| Crystal | Space group | System | measured | Theory | Result |
|---|---|---|---|---|---|
| tetragonal Ni2CuZn2Ga | #123 | - | - | r2SCAN meta-GGA | average volume per atom 12.0 A^3/atom |
| monoclinic bismuth disulfide | #12 | - | - | r2SCAN+rVV10 | average volume per atom 24.1 A^3/atom |
| monoclinic Cs4ZnSe3 | #11 | - | - | r2SCAN meta-GGA | calculated density 4.06 g cm⁻³; formation energy ΔEcp relative to the most competing phases 7 meV per atom; cohesive energy per atom 2.73 eV/atom |
| monoclinic ZrO2 | P21/c | (-111) surface | ZrO2 (monoclinic, P21/c): mean surface energy 2.9 J/m² (surface enthalpy, hydrated surface, averaged over facets, calorimetry on nanoparticles) | r2SCAN meta-GGA | surface energy σ 1.16 J/m² |
| WOs3Ir3 | P63/m | (12-31) surface | - | r2SCAN meta-GGA | surface energy σ 3.48 J/m² |
| (100) tetragonal Ni3Al2Si3 surface | #129 | spin polarization neglected | - | r2SCAN meta-GGA | workfunction 4.83 eV |
| TiPd3 | P63/mmc | - | - | r2SCAN with the RPA's correction | RPA-corrected average energy of a set of vacancies 2.00 eV |
| orthorhombic As4SeS2 | #62 | - | - | evGW0 from r2SCAN | evGW0 direct band gap 3.26 eV |